Relaxed structures from a DFT study of cyclo[C(CHCH2)CHCHCHCH] adsorbed on Al-terminated Ni2Al3(10-11)

They can include metastable forms and reference structures, such as a clean host or a free molecule. Learned potentials proposed many of the starting structures, and made any amorphous part.

A slab (Al60C7H7Ni30), relaxed in rev-vdW-DF2 with the first 50 atoms held:
104
Lattice="11.7163 0 0 -5.5533 10.3166 0 0 0 25" pbc="T T F"
Al 5.361 1.13 6
Al 1.908 3.193 6
Al -1.546 5.256 6
Al 6.716 7.32 6
Al 3.262 9.383 6
Al 2.685 0.572 6.107
Al 8.154 1.882 6.054
Al -0.769 2.635 6.107
Al 4.7 3.946 6.054
Al 7.493 4.698 6.107
Al 1.246 6.009 6.054
Al 4.039 6.762 6.107
Al -2.208 8.072 6.054
Al 0.585 8.825 6.107
Al 6.055 10.136 6.054
Ni 9.837 0.777 7.418
Ni 6.383 2.841 7.418
Ni 2.929 4.904 7.418
Ni -0.524 6.967 7.418
Ni -3.978 9.031 7.418
Ni 7.162 0.221 7.528
Ni 3.708 2.284 7.528
Ni 0.254 4.348 7.528
Ni -3.2 6.411 7.528
Ni 5.063 8.474 7.528
Al 2.598 0.427 8.839
Al -0.856 2.49 8.839
Al 7.407 4.553 8.839
Al 3.953 6.617 8.839
Al 0.499 8.68 8.839
Al 5.391 1.179 8.892
Al 8.184 1.932 8.946
Al 1.937 3.243 8.892
Al 4.73 3.995 8.946
Al -1.517 5.306 8.892
Al 1.276 6.059 8.946
Al 6.746 7.369 8.892
Al -2.178 8.122 8.946
Al 3.292 9.433 8.892
Al 6.085 10.185 8.946
Ni 7.074 0.074 10.257
Ni 3.62 2.138 10.257
Ni 0.166 4.201 10.257
Ni -3.287 6.264 10.257
Ni 4.975 8.328 10.257
Ni 0.945 1.582 10.366
Ni 9.207 3.645 10.366
Ni 5.753 5.708 10.366
Ni 2.299 7.771 10.366
Ni -1.155 9.835 10.366
Al 8.091 1.812 11.629
Al 6.01 10.062 11.635
Al 2.622 0.459 11.716
Al -0.855 2.513 11.694
Al 4.636 3.854 11.666
Al 7.44 4.599 11.746
Al -1.445 5.354 11.721
Al 1.221 5.938 11.655
Al 6.781 7.449 11.694
Al -2.256 7.973 11.709
Al 0.52 8.692 11.729
Al 5.418 1.212 11.756
Al 1.954 3.293 11.763
Al 3.976 6.673 11.765
Al 3.304 9.488 11.765
Ni 5.654 5.534 13.147
Ni 9.901 0.876 13.244
Ni 0.828 1.425 13.173
Ni 6.406 2.919 13.236
Ni 9.067 3.439 13.214
Ni -3.887 9.113 13.228
Ni -1.261 9.653 13.219
Ni 2.979 4.988 13.279
Ni -0.499 7.094 13.307
Ni 2.21 7.558 13.286
Al -1.739 5.354 14.335
Al 6.797 7.293 14.342
Al 5.279 1.161 14.434
Al 7.951 1.544 14.373
Al -0.703 2.808 14.411
Al 1.001 5.668 14.399
Al 3.347 9.325 14.448
Al 5.932 9.86 14.374
Al 2.667 0.598 14.488
Al 1.96 3.149 14.451
Al 0.663 8.934 14.472
Al 4.608 3.794 14.553
Al 7.429 4.652 14.599
Al 4.127 6.719 14.632
Al -2.309 7.985 14.773
C 6.866 4.967 16.613
C 4.878 6.35 16.642
C 7.167 7.529 16.644
C 6.382 6.376 16.658
C -3.054 7.664 16.705
H 6.609 8.46 16.802
C 5.66 4.147 16.854
C 4.533 4.94 16.884
H 5.68 3.08 17.076
H 3.525 4.587 17.108
H -2.571 6.748 17.083
H 7.759 4.732 17.21
H 4.361 7.101 17.254
H -2.782 8.496 17.375

A slab (Al60C7H7Ni30), relaxed in rev-vdW-DF2 with the first 50 atoms held:
104
Lattice="11.7163 0 0 -5.5533 10.3166 0 0 0 25" pbc="T T F"
Al 5.361 1.13 6
Al 1.908 3.193 6
Al -1.546 5.256 6
Al 6.716 7.32 6
Al 3.262 9.383 6
Al 2.685 0.572 6.107
Al 8.154 1.882 6.054
Al -0.769 2.635 6.107
Al 4.7 3.946 6.054
Al 7.493 4.698 6.107
Al 1.246 6.009 6.054
Al 4.039 6.762 6.107
Al -2.208 8.072 6.054
Al 0.585 8.825 6.107
Al 6.055 10.136 6.054
Ni 9.837 0.777 7.418
Ni 6.383 2.841 7.418
Ni 2.929 4.904 7.418
Ni -0.524 6.967 7.418
Ni -3.978 9.031 7.418
Ni 7.162 0.221 7.528
Ni 3.708 2.284 7.528
Ni 0.254 4.348 7.528
Ni -3.2 6.411 7.528
Ni 5.063 8.474 7.528
Al 2.598 0.427 8.839
Al -0.856 2.49 8.839
Al 7.407 4.553 8.839
Al 3.953 6.617 8.839
Al 0.499 8.68 8.839
Al 5.391 1.179 8.892
Al 8.184 1.932 8.946
Al 1.937 3.243 8.892
Al 4.73 3.995 8.946
Al -1.517 5.306 8.892
Al 1.276 6.059 8.946
Al 6.746 7.369 8.892
Al -2.178 8.122 8.946
Al 3.292 9.433 8.892
Al 6.085 10.185 8.946
Ni 7.074 0.074 10.257
Ni 3.62 2.138 10.257
Ni 0.166 4.201 10.257
Ni -3.287 6.264 10.257
Ni 4.975 8.328 10.257
Ni 0.945 1.582 10.366
Ni 9.207 3.645 10.366
Ni 5.753 5.708 10.366
Ni 2.299 7.771 10.366
Ni -1.155 9.835 10.366
Al 4.647 3.869 11.637
Al 1.186 5.95 11.635
Al 2.609 0.446 11.708
Al 5.423 1.239 11.741
Al 8.119 1.796 11.653
Al -0.851 2.5 11.705
Al 1.953 3.301 11.744
Al 7.428 4.587 11.72
Al 3.966 6.663 11.726
Al 6.782 7.423 11.718
Al -2.268 7.979 11.696
Al 6.005 10.024 11.713
Al -1.481 5.341 11.753
Al 0.533 8.726 11.757
Al 3.326 9.479 11.768
Ni 0.84 1.417 13.166
Ni 9.086 3.469 13.206
Ni 2.974 5.008 13.245
Ni 5.632 5.517 13.175
Ni -0.522 7.066 13.239
Ni 2.179 7.585 13.248
Ni -3.924 9.121 13.232
Ni -1.234 9.686 13.176
Ni 9.956 0.841 13.311
Ni 6.452 2.919 13.258
Al 5.384 1.098 14.446
Al 8.02 1.572 14.415
Al -0.717 2.762 14.437
Al 1.911 3.186 14.41
Al 4.525 3.647 14.396
Al -1.667 5.334 14.431
Al 1.02 5.709 14.373
Al 6.732 7.321 14.36
Al 3.325 9.344 14.449
Al 2.693 0.614 14.498
Al 7.478 4.742 14.495
Al 4.092 6.808 14.494
Al 0.557 8.759 14.641
Al -2.3 8.027 14.659
Al 6.08 10.03 14.766
C -1.786 8.686 16.566
C 2.088 0.389 16.664
C -0.261 8.691 16.671
C -4.825 10.062 16.667
C -2.194 10.103 16.772
C 4.568 0.562 17.01
H 2.087 1.447 16.958
H -4.773 9.007 16.983
H 0.25 7.836 17.128
C 0.106 10.022 17.065
H -2.292 7.977 17.245
H 6.675 0.012 17.321
H 4.571 1.617 17.28
H 0.069 0.275 17.375

A slab (Al60C7H7Ni30), relaxed in rev-vdW-DF2 with the first 50 atoms held:
104
Lattice="11.7163 0 0 -5.5533 10.3166 0 0 0 25" pbc="T T F"
Al 5.361 1.13 6
Al 1.908 3.193 6
Al -1.546 5.256 6
Al 6.716 7.32 6
Al 3.262 9.383 6
Al 2.685 0.572 6.107
Al 8.154 1.882 6.054
Al -0.769 2.635 6.107
Al 4.7 3.946 6.054
Al 7.493 4.698 6.107
Al 1.246 6.009 6.054
Al 4.039 6.762 6.107
Al -2.208 8.072 6.054
Al 0.585 8.825 6.107
Al 6.055 10.136 6.054
Ni 9.837 0.777 7.418
Ni 6.383 2.841 7.418
Ni 2.929 4.904 7.418
Ni -0.524 6.967 7.418
Ni -3.978 9.031 7.418
Ni 7.162 0.221 7.528
Ni 3.708 2.284 7.528
Ni 0.254 4.348 7.528
Ni -3.2 6.411 7.528
Ni 5.063 8.474 7.528
Al 2.598 0.427 8.839
Al -0.856 2.49 8.839
Al 7.407 4.553 8.839
Al 3.953 6.617 8.839
Al 0.499 8.68 8.839
Al 5.391 1.179 8.892
Al 8.184 1.932 8.946
Al 1.937 3.243 8.892
Al 4.73 3.995 8.946
Al -1.517 5.306 8.892
Al 1.276 6.059 8.946
Al 6.746 7.369 8.892
Al -2.178 8.122 8.946
Al 3.292 9.433 8.892
Al 6.085 10.185 8.946
Ni 7.074 0.074 10.257
Ni 3.62 2.138 10.257
Ni 0.166 4.201 10.257
Ni -3.287 6.264 10.257
Ni 4.975 8.328 10.257
Ni 0.945 1.582 10.366
Ni 9.207 3.645 10.366
Ni 5.753 5.708 10.366
Ni 2.299 7.771 10.366
Ni -1.155 9.835 10.366
Al 8.12 1.801 11.635
Al 4.643 3.868 11.636
Al 2.6 0.429 11.685
Al 5.429 1.225 11.735
Al -0.851 2.513 11.707
Al 7.435 4.596 11.723
Al 1.201 5.929 11.65
Al 3.969 6.648 11.73
Al 6.774 7.425 11.721
Al -2.281 7.965 11.713
Al 0.511 8.684 11.701
Al 6.002 10.035 11.696
Al 1.962 3.282 11.807
Al -1.482 5.353 11.767
Al 3.307 9.481 11.759
Ni -1.237 9.661 13.135
Ni 0.852 1.451 13.169
Ni 6.456 2.923 13.228
Ni 9.085 3.473 13.216
Ni 5.638 5.512 13.178
Ni 2.2 7.577 13.21
Ni -3.922 9.115 13.23
Ni 9.93 0.842 13.26
Ni 2.959 4.99 13.298
Ni -0.525 7.105 13.31
Al 2.741 0.602 14.431
Al 5.372 1.119 14.395
Al 8.011 1.567 14.382
Al 4.53 3.633 14.385
Al -1.687 5.358 14.444
Al 0.996 5.691 14.386
Al 6.734 7.323 14.367
Al 0.669 8.921 14.44
Al 3.38 9.317 14.439
Al -0.764 2.719 14.489
Al 7.472 4.733 14.508
Al 4.088 6.772 14.502
Al 1.898 3.151 14.628
Al 6.063 10.045 14.639
Al -2.286 8.112 14.792
C 2.858 0.127 16.603
C 0.287 0.367 16.623
C 1.671 0.884 16.683
C 1.605 2.366 16.708
C -2.558 8.94 16.674
H 3.764 0.69 16.856
C -0.575 1.54 16.869
C 0.191 2.684 16.935
H 10.068 1.485 17.051
H -3.467 8.468 17.083
H -0.182 3.68 17.174
H 6.237 9.763 17.186
H 2.372 2.918 17.261
H -1.722 8.678 17.343

A slab (Al60C7H7Ni30), relaxed in rev-vdW-DF2 with the first 50 atoms held:
104
Lattice="11.7163 0 0 -5.5533 10.3166 0 0 0 25" pbc="T T F"
Al 5.361 1.13 6
Al 1.908 3.193 6
Al -1.546 5.256 6
Al 6.716 7.32 6
Al 3.262 9.383 6
Al 2.685 0.572 6.107
Al 8.154 1.882 6.054
Al -0.769 2.635 6.107
Al 4.7 3.946 6.054
Al 7.493 4.698 6.107
Al 1.246 6.009 6.054
Al 4.039 6.762 6.107
Al -2.208 8.072 6.054
Al 0.585 8.825 6.107
Al 6.055 10.136 6.054
Ni 9.837 0.777 7.418
Ni 6.383 2.841 7.418
Ni 2.929 4.904 7.418
Ni -0.524 6.967 7.418
Ni -3.978 9.031 7.418
Ni 7.162 0.221 7.528
Ni 3.708 2.284 7.528
Ni 0.254 4.348 7.528
Ni -3.2 6.411 7.528
Ni 5.063 8.474 7.528
Al 2.598 0.427 8.839
Al -0.856 2.49 8.839
Al 7.407 4.553 8.839
Al 3.953 6.617 8.839
Al 0.499 8.68 8.839
Al 5.391 1.179 8.892
Al 8.184 1.932 8.946
Al 1.937 3.243 8.892
Al 4.73 3.995 8.946
Al -1.517 5.306 8.892
Al 1.276 6.059 8.946
Al 6.746 7.369 8.892
Al -2.178 8.122 8.946
Al 3.292 9.433 8.892
Al 6.085 10.185 8.946
Ni 7.074 0.074 10.257
Ni 3.62 2.138 10.257
Ni 0.166 4.201 10.257
Ni -3.287 6.264 10.257
Ni 4.975 8.328 10.257
Ni 0.945 1.582 10.366
Ni 9.207 3.645 10.366
Ni 5.753 5.708 10.366
Ni 2.299 7.771 10.366
Ni -1.155 9.835 10.366
Al 8.09 1.819 11.633
Al 1.214 5.919 11.636
Al -2.268 8 11.64
Al 6.014 10.044 11.642
Al 2.618 0.464 11.736
Al -0.841 2.52 11.711
Al 1.963 3.293 11.728
Al 4.649 3.848 11.686
Al -1.47 5.36 11.729
Al 3.972 6.645 11.724
Al 0.511 8.707 11.698
Al 3.313 9.495 11.734
Al 5.421 1.213 11.765
Al 7.44 4.604 11.77
Al 6.762 7.399 11.824
Ni 9.884 0.872 13.236
Ni 0.823 1.389 13.192
Ni 9.099 3.449 13.21
Ni 2.996 4.965 13.231
Ni 5.659 5.547 13.177
Ni -0.441 7.064 13.232
Ni 2.182 7.596 13.175
Ni -1.275 9.647 13.2
Ni 6.387 2.932 13.279
Ni -3.935 9.104 13.275
Al 5.235 1.188 14.447
Al 7.947 1.577 14.384
Al 1.97 3.139 14.386
Al -1.534 5.252 14.389
Al 1.12 5.724 14.414
Al -2.379 7.759 14.39
Al 0.633 8.938 14.443
Al 3.268 9.363 14.398
Al 5.87 9.825 14.406
Al 2.666 0.563 14.521
Al -0.718 2.704 14.469
Al 3.982 6.758 14.545
Al 7.502 4.588 14.64
Al 6.684 7.252 14.649
Al 4.617 3.893 14.658
C 7.478 5.181 16.582
C 6.457 6.319 16.608
C 5.078 5.864 16.732
C 4.625 4.482 16.788
H 8.479 5.556 16.84
C 3.894 6.679 16.779
H 3.926 7.744 17.017
H 5.292 3.688 17.138
C 3.212 4.513 17.14
C 2.772 5.816 17.117
H 2.607 3.629 17.343
H 7.241 4.374 17.301
H 1.763 6.163 17.346
H 6.668 7.139 17.314
